Relaxed structures from a DFT study of the etch step *GaF + HF(g) → *GaF-F + H (on 1 N) (HF splitting its H-F bond) on GaN(10-10), with one F on each top Ga and one H on each top N

They can include metastable forms, forms that only their symmetry keeps from distorting, and reference structures, such as a clean host or a free molecule. Many lattices were held, and may come from another functional. Learned potentials proposed many of the starting structures, and made any amorphous part.

A slab (13 F, 48 Ga, 13 H and 48 N atoms), relaxed in r2SCAN+rVV10 with the first 60 atoms held:
122
Lattice="10.8451 0 0 -4.9375 9.0948 0 0 0 27.5" pbc="T T F"
F 1.775 0.061 6
F 4.566 1.577 6
F 7.358 3.093 6
F -0.695 4.609 6
F 2.098 6.124 6
F 4.889 7.641 6
H 8.356 1.256 6.646
H 0.303 2.772 6.646
H 3.095 4.287 6.646
H 5.887 5.803 6.646
H -2.166 7.319 6.646
H 0.626 8.835 6.646
Ga 1.409 0.735 7.594
N 8.537 0.923 7.599
Ga 4.201 2.25 7.594
N 0.484 2.439 7.599
Ga 6.993 3.766 7.594
N 3.276 3.954 7.599
Ga -1.06 5.282 7.594
N 6.068 5.47 7.599
Ga 1.732 6.798 7.594
N -1.985 6.986 7.599
Ga 4.524 8.314 7.594
N 0.807 8.502 7.599
Ga 6.811 0.772 8.478
N 3.098 0.953 8.52
Ga -1.242 2.288 8.478
N 5.89 2.469 8.52
Ga 1.55 3.803 8.478
N -2.163 3.984 8.52
Ga 4.343 5.319 8.478
N 0.629 5.5 8.52
Ga -3.711 6.835 8.478
N 3.421 7.016 8.52
Ga -0.918 8.351 8.478
N -4.632 8.532 8.52
Ga 0 0 10.345
N 7.122 0.199 10.312
Ga 2.792 1.516 10.345
N -0.931 1.714 10.311
Ga 5.585 3.031 10.345
N 1.862 3.23 10.311
Ga -2.469 4.547 10.345
N 4.654 4.746 10.312
Ga 0.324 6.063 10.345
N -3.399 6.262 10.312
Ga 3.116 7.579 10.345
N -0.607 7.778 10.311
Ga 5.423 0 11.237
Ga 8.214 1.516 11.238
Ga 0.162 3.032 11.237
Ga 2.954 4.548 11.237
Ga 5.746 6.063 11.238
Ga -2.307 7.579 11.237
N 1.7 0.198 11.264
N 4.492 1.714 11.264
N 7.284 3.23 11.265
N -0.769 4.745 11.264
N 2.024 6.261 11.264
N 4.816 7.777 11.264
Ga 1.4 0.753 13.101
N 8.517 0.949 13.072
Ga 4.192 2.28 13.098
N 0.47 2.469 13.07
Ga 6.98 3.791 13.098
N 3.262 3.996 13.073
Ga -1.073 5.309 13.096
N 6.052 5.503 13.069
Ga 1.718 6.826 13.1
N -2.007 7.018 13.075
Ga 4.515 8.332 13.099
N 0.774 8.534 13.087
Ga 6.816 0.761 13.987
N 3.103 0.959 14.023
Ga -1.231 2.267 13.985
N 5.889 2.477 14.033
Ga 1.558 3.799 13.983
N -2.155 3.978 14.014
Ga 4.361 5.315 14.01
N 0.621 5.515 14.036
Ga 7.142 6.808 14.01
N 3.415 7.024 14.026
Ga -0.933 8.327 14.019
N -4.629 8.527 14.027
N 7.12 0.18 15.824
Ga 2.792 1.561 15.843
N 9.917 1.698 15.813
N 1.868 3.249 15.803
Ga -2.465 4.544 15.842
N 4.677 4.797 15.834
N -3.372 6.229 15.818
Ga 0 0 15.861
Ga 5.586 3.106 15.864
Ga 0.303 6.083 15.871
Ga 3.13 7.579 15.865
N -0.66 7.771 15.884
Ga 5.415 0.023 16.661
N 1.73 0.229 16.723
Ga 8.234 1.489 16.74
N 4.518 1.722 16.734
Ga 0.193 2.996 16.726
N 7.324 3.183 16.727
Ga 2.995 4.538 16.734
N -0.744 4.699 16.745
N 2.033 6.238 16.75
N 4.831 7.745 16.76
Ga 5.852 6.078 16.929
Ga -2.407 7.559 16.872
H 1.501 0.557 17.67
H 4.332 2.043 17.691
H 7.104 3.524 17.672
H -0.9 4.964 17.721
H 1.901 6.526 17.723
H 4.657 8.129 17.697
F -3.696 7.132 18.216
F 8.485 0.765 18.35
F 5.847 4.895 18.292
F 0.457 2.325 18.353
F 3.151 3.814 18.351
F 0.668 8.488 18.417
F -1.212 7.153 18.54
H -0.356 7.734 18.593

A slab (13 F, 48 Ga, 13 H and 48 N atoms), relaxed in r2SCAN+rVV10 with the first 60 atoms held:
122
Lattice="10.8451 0 0 -4.9375 9.0948 0 0 0 27.5" pbc="T T F"
F 1.775 0.061 6
F 4.566 1.577 6
F 7.358 3.093 6
F -0.695 4.609 6
F 2.098 6.124 6
F 4.889 7.641 6
H 8.356 1.256 6.646
H 0.303 2.772 6.646
H 3.095 4.287 6.646
H 5.887 5.803 6.646
H -2.166 7.319 6.646
H 0.626 8.835 6.646
Ga 1.409 0.735 7.594
N 8.537 0.923 7.599
Ga 4.201 2.25 7.594
N 0.484 2.439 7.599
Ga 6.993 3.766 7.594
N 3.276 3.954 7.599
Ga -1.06 5.282 7.594
N 6.068 5.47 7.599
Ga 1.732 6.798 7.594
N -1.985 6.986 7.599
Ga 4.524 8.314 7.594
N 0.807 8.502 7.599
Ga 6.811 0.772 8.478
N 3.098 0.953 8.52
Ga -1.242 2.288 8.478
N 5.89 2.469 8.52
Ga 1.55 3.803 8.478
N -2.163 3.984 8.52
Ga 4.343 5.319 8.478
N 0.629 5.5 8.52
Ga -3.711 6.835 8.478
N 3.421 7.016 8.52
Ga -0.918 8.351 8.478
N -4.632 8.532 8.52
Ga 0 0 10.345
N 7.122 0.199 10.312
Ga 2.792 1.516 10.345
N -0.931 1.714 10.311
Ga 5.585 3.031 10.345
N 1.862 3.23 10.311
Ga -2.469 4.547 10.345
N 4.654 4.746 10.312
Ga 0.324 6.063 10.345
N -3.399 6.262 10.312
Ga 3.116 7.579 10.345
N -0.607 7.778 10.311
Ga 5.423 0 11.237
Ga 8.214 1.516 11.238
Ga 0.162 3.032 11.237
Ga 2.954 4.548 11.237
Ga 5.746 6.063 11.238
Ga -2.307 7.579 11.237
N 1.7 0.198 11.264
N 4.492 1.714 11.264
N 7.284 3.23 11.265
N -0.769 4.745 11.264
N 2.024 6.261 11.264
N 4.816 7.777 11.264
Ga 1.396 0.757 13.099
N 8.517 0.956 13.075
Ga 4.19 2.274 13.1
N 0.463 2.47 13.072
Ga 6.983 3.79 13.102
N 3.259 3.988 13.072
Ga -1.073 5.305 13.102
N 6.053 5.504 13.071
Ga 1.721 6.821 13.101
N -2.004 7.019 13.073
Ga 4.512 8.338 13.1
N 0.79 8.534 13.073
Ga 6.819 0.754 13.997
N 3.098 0.953 14.025
Ga 9.607 2.278 13.997
N 5.891 2.47 14.028
Ga 1.555 3.79 13.989
N -2.166 3.992 14.038
Ga 4.352 5.309 13.99
N 0.626 5.504 14.027
Ga -3.704 6.823 13.995
N 3.42 7.023 14.031
Ga -0.909 8.332 13.993
N -4.635 8.537 14.03
N 7.115 0.19 15.836
N 9.908 1.713 15.824
N 1.856 3.227 15.814
N 4.664 4.748 15.814
N -3.395 6.262 15.823
N -0.601 7.768 15.826
Ga -0.009 0.02 15.866
Ga 2.778 1.536 15.855
Ga 5.582 3.054 15.86
Ga -2.473 4.565 15.879
Ga 0.325 6.066 15.871
Ga 3.114 7.591 15.872
N 1.716 0.175 16.735
N 4.502 1.698 16.731
Ga 2.975 4.512 16.736
N 2.059 6.219 16.729
Ga -2.301 7.568 16.741
Ga 0.476 9.091 16.732
Ga 8.224 1.496 16.756
Ga 0.173 3.011 16.753
N 7.301 3.199 16.755
N -0.75 4.715 16.758
Ga 5.761 6.044 16.752
N 4.838 7.749 16.753
H 1.538 0.508 17.691
H 4.318 2.03 17.686
H 7.111 3.537 17.706
H -0.875 5.047 17.723
H 1.864 6.446 17.712
H 4.655 8.085 17.706
F 8.553 0.777 18.35
F 0.536 2.289 18.336
F 3.361 3.819 18.327
F 6.142 5.349 18.343
F -1.965 6.987 18.385
F 0.679 8.537 18.434
F 0.562 6.114 19.124
H 0.361 7.04 19.081

A slab (13 F, 48 Ga, 13 H and 48 N atoms), relaxed in r2SCAN+rVV10 with the first 60 atoms held:
122
Lattice="10.8451 0 0 -4.9375 9.0948 0 0 0 27.5" pbc="T T F"
F 1.775 0.061 6
F 4.566 1.577 6
F 7.358 3.093 6
F -0.695 4.609 6
F 2.098 6.124 6
F 4.889 7.641 6
H 8.356 1.256 6.646
H 0.303 2.772 6.646
H 3.095 4.287 6.646
H 5.887 5.803 6.646
H -2.166 7.319 6.646
H 0.626 8.835 6.646
Ga 1.409 0.735 7.594
N 8.537 0.923 7.599
Ga 4.201 2.25 7.594
N 0.484 2.439 7.599
Ga 6.993 3.766 7.594
N 3.276 3.954 7.599
Ga -1.06 5.282 7.594
N 6.068 5.47 7.599
Ga 1.732 6.798 7.594
N -1.985 6.986 7.599
Ga 4.524 8.314 7.594
N 0.807 8.502 7.599
Ga 6.811 0.772 8.478
N 3.098 0.953 8.52
Ga -1.242 2.288 8.478
N 5.89 2.469 8.52
Ga 1.55 3.803 8.478
N -2.163 3.984 8.52
Ga 4.343 5.319 8.478
N 0.629 5.5 8.52
Ga -3.711 6.835 8.478
N 3.421 7.016 8.52
Ga -0.918 8.351 8.478
N -4.632 8.532 8.52
Ga 0 0 10.345
N 7.122 0.199 10.312
Ga 2.792 1.516 10.345
N -0.931 1.714 10.311
Ga 5.585 3.031 10.345
N 1.862 3.23 10.311
Ga -2.469 4.547 10.345
N 4.654 4.746 10.312
Ga 0.324 6.063 10.345
N -3.399 6.262 10.312
Ga 3.116 7.579 10.345
N -0.607 7.778 10.311
Ga 5.423 0 11.237
Ga 8.214 1.516 11.238
Ga 0.162 3.032 11.237
Ga 2.954 4.548 11.237
Ga 5.746 6.063 11.238
Ga -2.307 7.579 11.237
N 1.7 0.198 11.264
N 4.492 1.714 11.264
N 7.284 3.23 11.265
N -0.769 4.745 11.264
N 2.024 6.261 11.264
N 4.816 7.777 11.264
Ga 1.388 0.751 13.102
N 8.526 0.961 13.067
Ga 4.19 2.276 13.099
N 0.457 2.464 13.065
Ga 6.977 3.801 13.106
N 3.261 3.982 13.06
Ga -1.075 5.306 13.103
N 6.062 5.523 13.097
Ga 1.722 6.818 13.09
N -2.016 7.017 13.096
Ga 4.513 8.334 13.101
N 0.806 8.538 13.053
Ga -0.899 8.355 13.936
Ga 6.826 0.765 13.984
N 3.094 0.95 14.027
Ga 9.601 2.29 13.992
N 5.887 2.471 14.023
Ga 1.565 3.769 13.979
Ga 4.346 5.304 13.987
N 0.641 5.484 14.007
N 3.413 7.017 14.017
N 6.21 8.534 14.042
N -2.177 4.014 14.054
Ga -3.698 6.829 14.087
N -0.409 7.802 15.713
N 7.148 0.207 15.801
N 9.91 1.718 15.806
N 1.853 3.191 15.8
N 4.615 4.712 15.794
Ga 0.365 6.033 15.84
Ga 3.089 7.586 15.849
Ga 10.798 0.015 15.862
Ga 2.789 1.492 15.872
Ga 5.577 3.044 15.863
Ga -2.49 4.595 15.904
N 7.398 6.283 15.975
H -1.264 7.652 16.229
Ga 8.237 1.498 16.744
Ga 0.167 3.006 16.729
N 7.308 3.186 16.733
Ga 2.951 4.48 16.743
N -0.739 4.721 16.732
N 2.057 6.2 16.745
N 4.788 7.727 16.729
Ga 5.5 0.011 16.778
N 1.649 0.233 16.822
N 4.513 1.668 16.755
Ga 5.644 5.98 16.844
Ga -2.979 7.532 17.43
H 1.384 0.747 17.68
H 4.32 2.019 17.702
H 7.074 3.507 17.681
H -0.865 5.067 17.689
H 1.865 6.543 17.694
H 4.631 8.074 17.683
F -1.422 7.081 18.168
F 8.63 0.827 18.339
F 3.203 3.74 18.338
F 5.851 4.896 18.261
F 1.024 8.428 18.348
F 0.497 2.352 18.351
F 6.6 7.327 18.666
